Simulation summary

Task: estimate the r2SCAN+rVV10 result for rs-ZnS with 50 cation% Ca (zero pressure, one Zn$_{24}$Ca$_{24}$S$_{48}$ SQS).
Answer: average QTAIM atomic charge of Zn 1.01 e, average QTAIM atomic charge of Ca 1.50 e and average QTAIM atomic charge of S -1.25 e

Task: estimate the r2SCAN+rVV10 result for rs-ZnS with 41.7 cation% Ca (zero pressure, one Zn$_{28}$Ca$_{20}$S$_{48}$ SQS).
Answer: average QTAIM atomic charge of Zn 1.00 e, average QTAIM atomic charge of Ca 1.50 e and average QTAIM atomic charge of S -1.21 e

Q: What does r2SCAN+rVV10 give for cation-deficient rocksalt Zn$_{0.67}$Mg$_{0.33}$O with 4.17% Ga and 2.08% compensating vacancies on the cation sublattice (zero pressure, one Zn$_{29}$Mg$_{16}$Ga$_2$O$_{48}$ SQS)?
A: The average QTAIM atomic charge of Zn is 1.33 e, the average QTAIM atomic charge of Mg is 1.75 e, the average QTAIM atomic charge of Ga is 1.96 e and the average QTAIM atomic charge of O is -1.47 e.

Q: What does r2SCAN+rVV10 give for layered hexagonal ZnO with Hf donors on 4.17% of the cation sublattice and compensating metal-site vacancies on 4.17% of it, flat layers imposed (zero pressure, one Zn$_{44}$Hf$_2$O$_{48}$ SQS)?
A: The average QTAIM atomic charge of Zn is 1.31 e, the average QTAIM atomic charge of Hf is 2.60 e and the average QTAIM atomic charge of O is -1.31 e.